{"compound": "second transition state in the aqueous cleavage of the Si-Si bond of SiH(OSiH3)(SiH3)-SiH3 (a cluster model of silicon's native oxide) by OH⁻", "system": "3 further explicit waters, etchant at 1 mol/L, associative path; at this point: Si-Si breaks", "method": "B3LYP-D4/C-PCM", "interatomic distance r(Si-Si) for the bond to the departing group [Å]": 3.413, "unsigned wavenumber of the imaginary mode [cm⁻¹]": 59}
{"compound": "gaseous SiMe2(nPr)⁻", "system": "singlet, anion of: dimethyl(propyl)silicon", "method": "ωB97X-D3(BJ)", "Hirshfeld charge on Si [e]": -0.16, "Hirshfeld charge q(CH3) of each methyl ligand [e]": -0.27, "Hirshfeld charge on the propyl ligand [e]": -0.30}